Calculated properties

TASK run on an O vacancy near the interface of SiO2 on the polar faces of Al0.25Ga0.75N, 1.0 Å into the amorphous SiO2 from interface 1, the metal face, (0001), of Al0.25Ga0.75N against SiO2 (remark: one site in one model; a metastable level in HSE06; the same calculation in HSE06 missed its lab check) finished: thermodynamic charge transition level ε(+1/0) referenced to the Al0.25Ga0.75N valence band maximum = 1.54 eV
HSE06 on r²SCAN+rVV10 geometries run on gadolinium-doped HfO2 in the polar Pca2_1 phase, Gd on 6.25% of cation sites with compensating V_O on 1.56% of O sites, (111) film, +1% biaxial strain, one Hf30Gd2O63 SQS, lowest-barrier unconstrained switching path found, 32 f.u. (remark: not checked against measurements; the saddle is unconfirmed) finished: polarization reversal barrier = 37.0 meV per formula unit